| compound | space group | functional | B–B nearest-neighbor distance [Å] | distance between the nearest manganese and boron atoms [Å] | distance between the nearest iron and boron atoms [Å] | distance between the nearest aluminum and boron atoms [Å] |
|---|---|---|---|---|---|---|
| orthorhombic MnFeAlB2 | Amm2 | DFT (r2SCAN) | 1.75 | 2.14 | 2.15 | 2.29 |